Calculated properties

Ge1 O8 Si1 Sn1 Zr1 (#6) was studied in DFT-PBEsol, where its average high-frequency dielectric constant equals 4.528 and its n_avg (long-wavelength limit, mean over directions) equals 2.128. Co3Cu2 (C2/m) was studied in SevenNet-l3i5 (machine-learned potential), where its volume per atom equals 11.0 Å3/atom. The point defect Lu_Ce in C1 Ce1 Mo2 Si2 (#65) (ε_biaxial = +1%, strain plane (110) in the ordered-cell basis, doping level 1/4) was studied in DFT-PBEsol, where its lattice parameter a equals 5.851 Å, its b equals 5.974 Å, its cell length c equals 5.351 Å, its average nearest-neighbor distance at the 2-coordinate dopant site equals 2.586 Å and its ΔV_atom/V_atom equals -0.313 %. Within DFT-PBEsol, ordered Sc0.5In0.5N (#12) is found to have a lattice parameter a of 10.69 Å, a b of 3.233 Å and a cell length c of 5.567 Å. A (001)-oriented surface of rock-salt NaI (film thickness 12.8 Å) was studied in DFT-PBE, where its specific surface energy equals 0.09 J m⁻². Al1 As3 Ga3 In2 P3 (#1) was studied in GFN1-xTB (tight binding), where its volume per atom equals 23.5 Å3/atom. Within MACE-MPA-0+D3(BJ) (machine-learned potential), a 2D sheet of S1 Se1 Sn1 (#164) (3 ML) is found to have an energy of cleavage of 0.42 J m⁻². A (001)-oriented surface of Ge (4.3 Å film with H-terminated surfaces) was studied in DFT-r2SCAN, where its film thickness t between the outermost non-hydrogen atom centers equals 2.745 Å and its smallest separation between two non-hydrogen atoms equals 2.431 Å. A (010)-oriented surface of ordered AlP0.5As0.5 (#8) (film thickness 6.0 Å) was studied in HSE06+D4, where its E_vac − E_CBM equals 4.94 eV. Within HSEsol, a (110)-oriented surface of ordered Hf0.5Ti0.5O2 (#109) (film thickness 9.4 Å) is found to have a VBM depth below vacuum of 8.75 eV. S substituting for Br in RbSn2AsBr2 (P-6m2) (1 in 8) was studied in DFT-PBEsol (remark: doubtful), where its ΔE_sub equals 0.94 eV. Within vdW-DF2, a (110)-oriented surface of B2 NiMn (#221) (film thickness 4.1 Å) (remark: doubtful: it includes the strain energy of another functional's geometry) is found to have a specific surface energy of 1.58 J m⁻². A (100)-oriented surface of ordered Ge0.75Si0.25 (#12) (19.5 Å film with H-terminated surfaces) was studied in DFT-r2SCAN, where its VBM depth below vacuum equals 4.52 eV. Within r2SCAN+D3(BJ), Sn3SiSSe7 (P1) (remark: doubtful: it includes the strain energy of another functional's geometry) is found to have a mixing energy relative to Sn4SSe7 and Si4SSe7 in the C2 structure of 1.734 meV atom⁻¹. Within DFT-PBE, the neutral point defect V_Mo in Hf1 Mo1 Se3 Te1 (#156) (24-atom supercell, referenced to the pure elements) (remark: doubtful: it includes the strain energy of another functional's geometry) is found to have an energy of formation of 4.64 eV. As measured, InN (P63mc) has an electron affinity of 5.8 eV. Within PBE+rVV10L, the (110) surface of InN (F-43m) (12.5 Å film) is found to have an E_vac − E_CBM of 4.86 eV. A (010)-oriented surface of Mo1 W5 (#65) (film thickness 20.2 Å) was studied in EAM (force field), where its specific surface energy equals 2.62 J m⁻². The (11-20) surface of Na3I2Br (P-6m2) (6.5 Å film) was studied in r2SCAN+D4, where its VBM depth below vacuum equals 6.16 eV. A (11-20)-oriented surface of Ir1 Ni3 (#166) (film thickness 7.8 Å) was studied in r2SCAN+rVV10 (remark: doubtful: it includes the strain energy of another functional's geometry), where its specific surface energy equals 2.80 J m⁻². A 2D sheet of O1 Pb2 S1 was studied in DFT-PBEsol, where its orientationally averaged effective hole mass (harmonic average) equals 0.445 m0. The (100) surface of Cd3STe2 (I-4m2) (6.8 Å film) was studied in HSE06@PBE, where its E_vac − E_CBM equals 3.90 eV. Cr4 Ni1 Se8 Zn1 (#216) was studied in RPBE (remark: doubtful: it includes the strain energy of another functional's geometry), where its heat of formation equals -0.48 eV/atom. A (100)-oriented surface of ordered Cd0.5Hg0.5Te (#31) (film thickness 4.6 Å) was studied in TPSS, where its VBM depth below vacuum equals 5.35 eV. Within SevenNet-0 (machine-learned potential), a neutral O vacancy (next to 2 Ti) in LiBiTi2O6 (Pm) (30-atom cell, from the pure elements) is found to have an energy of formation of 5.11 eV. ordered GaTe0.75Se0.25 (#156) was studied in PBE+D3(BJ), where its theoretical largest eigenvalue gap in the neighborhood of the Fermi level equals 0.242 eV and its theoretical E_gap (HOMO-LUMO) equals 0.242 eV. Within DFT-PBE, a (110)-oriented surface of half-Heusler ZrPdSn (film thickness 4.5 Å) (remark: doubtful: it includes the strain energy of another functional's geometry) is found to have a specific surface energy of 1.46 J m⁻². A15 V3Si (Pm-3n) was studied in DFT-PBEsol, where its electronic DOS in a window of about ±0.4 eV centered on the Fermi energy equals 1.249 states/eV per atom. Within DFT-PBEsol, the neutral point defect V_Sb in rock-salt LaSb (#225) (antimony-rich, 32 atoms/cell) (remark: doubtful: it includes the strain energy of another functional's geometry) is found to have an energy of formation of 3.14 eV. A (010)-oriented surface of ordered Hf0.5Ti0.5N (#59) (film thickness 8.7 Å) was studied in DFT-r2SCAN, where its specific surface energy equals 1.65 J m⁻². Ge1 N4 Si2 (#122) was studied in revPBE+D3(BJ), where its theoretical largest eigenvalue gap in the neighborhood of the Fermi level equals 3.192 eV and its theoretical E_gap (HOMO-LUMO) equals 3.192 eV. Cd1 Pb1 Se1 Te1 (#160) was studied in DFT-PBE, where its VRH shear modulus G equals 18.71 GPa, its isotropic Young's modulus in the Voigt–Reuss–Hill (VRH) scheme equals 49.60 GPa, its C11 equals 71.11 GPa, its C12 equals 34.99 GPa and its C13 equals 36.67 GPa. Within DFT-PBEsol, the (110) surface of Ru2GeSi (P4/mmm) (8.3 Å film) is found to have a WF of 4.90 eV.